DFT results

gaseous ZrCl3I⁺, doublet, cation of: trichloroiodozirconium by ωB97X-D3(BJ) => shortest center-to-ligand Zr-Cl distance 2.270 Å, largest Zr–Cl separation between centre and ligand 2.294 Å, Zr–I distance 2.821 Å, Cl–Zr–Cl angle 116 degrees, smallest angle subtended at zirconium by its chlorine and iodine neighbours 82 degrees, largest ∠Cl–Zr–I 111 degrees
gaseous ZrCl4(CO) by PBE0-D3(BJ) => shortest Zr-Cl bond in the coordination sphere of the central atom 2.324 Å, maximum Zr-Cl distance between the central atom and its ligands 2.341 Å, d(Zr-C), centre to ligand 2.576 Å, IAO atomic charge at the Zr center 1.21 e, Bader charge of the central Zr atom 2.39 e
gaseous ZrCl4(PH3), name: tetrachloro(phosphine)zirconium by ωB97X-D3(BJ) => shortest center-to-ligand Zr-Cl distance 2.336 Å, largest Zr–Cl separation between centre and ligand 2.346 Å, Zr–P distance 2.802 Å, minimum bond angle θ(Cl–Zr–Cl) 100 degrees, largest Cl–Zr–Cl bond angle 117 degrees, smallest angle subtended at zirconium by its chlorine and phosphorus neighbours 79 degrees
gaseous ZrCl3(StBu), name: (tert-butanethiolato)trichlorozirconium by ωB97X-D3(BJ) => shortest center-to-ligand Zr-Cl distance 2.313 Å, largest Zr–Cl separation between centre and ligand 2.335 Å, Zr–S distance 2.378 Å, minimum bond angle θ(Cl–Zr–Cl) 109 degrees, largest Cl–Zr–Cl bond angle 111 degrees, smallest angle subtended at zirconium by its chlorine and sulfur neighbours 103 degrees
gaseous ZrCl3(Me-amd), Me-amd: N,N'-dimethylacetamidinato by PBE0-D3(BJ) => shortest Zr-Cl bond in the coordination sphere of the central atom 2.339 Å, maximum Zr-Cl distance between the central atom and its ligands 2.375 Å, shortest Zr-N bond in the coordination sphere of the central atom 2.172 Å, maximum Zr-N distance between the central atom and its ligands 2.193 Å, IAO atomic charge at the Zr center 1.36 e, Bader charge of the central Zr atom 2.45 e
gaseous ZrCl3(NHMe), name: trichloro(methylamido)zirconium by ωB97X-D3(BJ) => shortest center-to-ligand Zr-Cl distance 2.333 Å, largest Zr–Cl separation between centre and ligand 2.346 Å, Zr–N distance 1.976 Å, minimum bond angle θ(Cl–Zr–Cl) 109 degrees, largest Cl–Zr–Cl bond angle 113 degrees, Cl-Zr-N bond angle 107 degrees
gaseous ZrCl3(acac)⁻, doublet, anion of: (acetylacetonato)trichlorozirconium by ωB97X-D3(BJ) => shortest center-to-ligand Zr-Cl distance 2.418 Å, largest Zr–Cl separation between centre and ligand 2.473 Å, shortest center-to-ligand Zr-O distance 1.980 Å, largest Zr–O separation between centre and ligand 2.000 Å, minimum bond angle θ(Cl–Zr–Cl) 92 degrees, largest Cl–Zr–Cl bond angle 119 degrees
gaseous ZrCl3(hfac), hfac: hexafluoroacetylacetonato by PBE0-D3(BJ) => shortest Zr-Cl bond in the coordination sphere of the central atom 2.328 Å, maximum Zr-Cl distance between the central atom and its ligands 2.343 Å, shortest Zr-O bond in the coordination sphere of the central atom 2.099 Å, maximum Zr-O distance between the central atom and its ligands 2.186 Å, IAO atomic charge at the Zr center 1.40 e, Bader charge of the central Zr atom 2.50 e
gaseous ZrCl4(py)⁻, doublet, anion of: tetrachloro(pyridine)zirconium by ωB97X-D3(BJ) => shortest center-to-ligand Zr-Cl distance 2.400 Å, largest Zr–Cl separation between centre and ligand 2.445 Å, Zr–N distance 2.100 Å, minimum bond angle θ(Cl–Zr–Cl) 89 degrees, largest Cl–Zr–Cl bond angle 180 degrees, smallest angle subtended at zirconium by its chlorine and nitrogen neighbours 90 degrees